Computed values

Within DFT (PBEsol), Ta at an interstitial site in w-AlN (in the lowest form on its migration path) (remark: the supercell may bias an open shell's anisotropy; not checked against measurements) is found to have a lowest eigenvalue of the elastic dipole tensor in charge state +2, with the Fermi level at the VBM (positive for lattice expansion) of 15.8 eV, an intermediate principal value of the force dipole tensor (elastic dipole, positive for dilation of the crystal) in the +2 charge state, E_F at the valence band top of 18.8 eV and a highest principal component of the elastic dipole tensor, P_max (charge state +2, Fermi level at the valence band maximum, positive for expansion of the host) of 38.9 eV.
Within r2SCAN meta-GGA, Al incorporated on the Hf sublattice adjacent to Li at an interstitial site in monoclinic HfO2 (in its lowest form at each charge) (remark: not checked against measurements) is found to have a relaxation volume in charge state 0 of -2.3 Å3, a slope of the defect formation energy versus biaxial strain in the (001) plane (tensile positive) for charge state 0 of 146 meV/% and a dE_f/dε (uniaxial stress ∥ [100], tensile ε > 0, q = 0) of 17 meV/%.
Within r2SCAN meta-GGA, vacancy-mediated Cu diffusion on the Al sublattice in Al (Fm-3m) (path: the lowest for long-range travel) is found to have an E_mig of 0.65 eV.
A surface Al atom (bonded to 4 O, and to Cl of the adsorbate; 1.5 Å below the adsorbate-free surface's top heavy atom) beside reacted SiHCl3 (split into Cl2H2OSi (with OH from the slab, with no bond to the surface) and Cl (on Al)) on a-Al2O3 with OH coverage of 7.2 nm⁻² (coverage 0.90 per nm²) was studied in PBEsol ΔSCF on r2SCAN+rVV10 geometries (remark: its lab check passed, but had no case like this; one small patch, and a learned potential made the glass; the surface is metastable, as it has a lower form; its calibration, in a metal, may not carry over; other products may be lower), where its BE(Al 2p3/2) relative to E_vac of the surface prior to adsorption (single-line experimental calibration) equals 79.04 eV.